[rev-vdW-DF2] Pt(111) slab with a NH2 adsorbate layer, surface cell area 1.29 nm²: ΔE_f per adsorbate at 11.7 nm^-2 vs. NH3(g) and H2(g), mean = 0.39 eV
[r²SCAN+rVV10//rev-vdW-DF2] an adlayer of CN on N-terminated ε-TaN(10-11), 1.12 nm² cell (remark: not checked against measurements; lies above a mixture of thinner and denser layers in rev-vdW-DF2): adlayer energy of formation normalized per adsorbate, 8.9 adsorbates per nm², reference gases CH4, NH3 and H2 = 2.47 eV
[optB88-vdW//rev-vdW-DF2] CH* on Si-terminated tetragonal MoSi2(112), surface cell area 1.24 nm² (remark: not checked against measurements; the surface itself rearranges): ΔE_f per adsorbate at 4.8 nm^-2 vs. CH4(g) and H2(g), mean = 1.01 eV, ΔE_f per adsorbate at 6.5 nm^-2 vs. CH4(g) and H2(g), mean = 1.05 eV, ΔE_f per adsorbate at 8.1 nm^-2 vs. CH4(g) and H2(g), mean = 1.12 eV, ΔE_f per adsorbate at 10.5 nm^-2 vs. CH4(g) and H2(g), mean = 1.28 eV, ΔE_f per adsorbate at 12.1 nm^-2 vs. CH4(g) and H2(g), mean = 1.48 eV
[rev-vdW-DF2] adlayer of NbCp on Si-terminated NbSi2(10-12), surface cell area 2.05 nm² (remark: not checked against measurements): average formation energy per adsorbed species at 0.5 per square nanometre, referred to solid niobium and the gases CH4 and H2 = 3.26 eV, average formation energy per adsorbed species at 1.0 per square nanometre, referred to solid niobium and the gases CH4 and H2 = 3.27 eV, average formation energy per adsorbed species at 1.5 per square nanometre, referred to solid niobium and the gases CH4 and H2 = 3.39 eV, average formation energy per adsorbed species at 3.9 per square nanometre, referred to solid niobium and the gases CH4 and H2 = 4.12 eV
[RPBE//rev-vdW-DF2] layer of F adatoms on the (110) surface of CoSi2 with mixed Co-Si termination, surface cell area 1.21 nm² (remark: not checked against measurements): average formation energy per adsorbed species at 0.8 per square nanometre, relative to F2 in the gas phase = -3.62 eV, average formation energy per adsorbed species at 2.5 per square nanometre, relative to F2 in the gas phase = -3.66 eV
[rev-vdW-DF2] an adlayer of SiCl on Ni/Si-terminated NiSi(111), 1.16 nm² cell (remark: not checked against measurements): adlayer energy of formation normalized per adsorbate, 0.9 adsorbates per nm², reference gases SiH4, HCl and H2 = -1.88 eV, adlayer energy of formation normalized per adsorbate, 3.5 adsorbates per nm², reference gases SiH4, HCl and H2 = -1.63 eV, adlayer energy of formation normalized per adsorbate, 6.9 adsorbates per nm², reference gases SiH4, HCl and H2 = -1.35 eV, adlayer energy of formation normalized per adsorbate, 8.6 adsorbates per nm², reference gases SiH4, HCl and H2 = -1.25 eV, adlayer energy of formation normalized per adsorbate, 9.5 adsorbates per nm², reference gases SiH4, HCl and H2 = -1.13 eV
[r²SCAN+rVV10//rev-vdW-DF2] an adlayer of atomic H on W(110), 1.14 nm² cell: average formation energy per adsorbed species at 16.7 per square nanometre, relative to H2 in the gas phase = -0.77 eV, average formation energy per adsorbed species at 22.0 per square nanometre, relative to H2 in the gas phase = -0.60 eV, average formation energy per adsorbed species at 23.7 per square nanometre, relative to H2 in the gas phase = -0.54 eV
[r²SCAN+rVV10//rev-vdW-DF2] adsorbed layer of Mo atoms on Si-terminated Mo5Si3(110), surface cell area 1.01 nm² (remark: not checked against measurements; at best metastable in rev-vdW-DF2; lies above a mixture of thinner and denser layers in rev-vdW-DF2): average formation energy per adsorbate at a coverage of 15.9 nm⁻², relative to bulk Mo = 0.71 eV